Computed values

Task: estimate the DFT (r2SCAN) result for VCoIrAl (space group F-43m).
Answer: interband ε2 (0.5 eV) 23, interband ε2 (0.75 eV) 22, interband ε2 (1 eV) 32, interband ε2 (1.25 eV) 25, interband ε2 (1.5 eV) 10 and interband ε2 (2 eV) 14

Task: estimate the DFT (r2SCAN) result for NbPtZn (space group P63/mmc, hexagonal).
Answer: unscreened plasma energy of free electrons 5.03 eV, least unscreened plasma energy over polarisations 3.71 eV, lowest plasmon 14.90 eV, plasmonic quality −ε1/ε2 at 633 nm 0.24, sunlight absorbed by an opaque piece 37 % and daylight through a 10 nm film 13 %

Task: estimate the r²SCAN+U result for Y2FeAlO6 (space group P21/c, monoclinic).
Answer: volume 10.8 Å³/atom

Task: estimate the DFT (r2SCAN) result for Ni2AlSi (space group P4/mmm).
Answer: reflectance (450 nm) 52 %, reflectance (550 nm) 52 %, reflectance (633 nm) 52 % and reflectance (650 nm) 52 %

Task: estimate the DFT (r2SCAN) result for Ag2ZnSn (space group P4/mmm).
Answer: states at the Fermi level per eV per atom of its element (Ag 4d) 0.054, states at the Fermi level per eV per atom of its element (Zn 3d) 0.007, states at the Fermi level per eV per atom of its element (Sn 5s) 0.063 and states at the Fermi level per eV per atom of its element (Sn 5p) 0.51

Task: estimate the r²SCAN+rVV10 result for KPuSn2Br8 (space group P2/m).
Answer: energy above hull 69 meV/atom, cohesive energy 3.29 eV/atom, density 4.51 g/cm³ and formation energy with spin-orbit coupling -1.324 eV/atom

Task: estimate the r²SCAN+U result for Cu3V2F12·12H2O (space group P-1).
Answer: effective density of valence states at 300 K 7e+20 per cm³, distance to the next valence band of its spin 0.17 eV and distance to the valence top of the other spin 1.59 eV

Q: What does DFT (r2SCAN) give for CaCuP2 (space group Cmcm, orthorhombic)?
A: The width of hyperbolic range is 1.47 eV and the mean interband ε2 from 800 to 2500 nm is 8.9.

Task: estimate the hybrid DFT (HSE06) result for Se2O3F2 (space group P-1, triclinic).
Answer: calculated band gap 5.14 eV

Task: estimate the DFT (r2SCAN) result for La5Sn3Br (space group P63/mcm, hexagonal).
Answer: magnetisation 0.081 T and spin polarisation at Fermi level 90 %

Task: estimate the DFT (r2SCAN) result for ScNbAl2 (space group P4/mmm, tetragonal).
Answer: states at the Fermi level per eV per atom of its element (Sc 3d) 0.90, states at the Fermi level per eV per atom of its element (Nb 4d) 1.06 and states at the Fermi level per eV per atom of its element (Al 3p) 0.36

Task: estimate the DFT (r2SCAN) result for AcAgMo2O8 (space group P-3m1, trigonal).
Answer: electrons per atom (filled shells, Mo 4d) 3.4, band centre from the valence band top (filled shells, Mo 4d) -4.14 eV, electrons per atom (filled shells, O 2p) 4.7 and band centre from the valence band top (filled shells, O 2p) -2.49 eV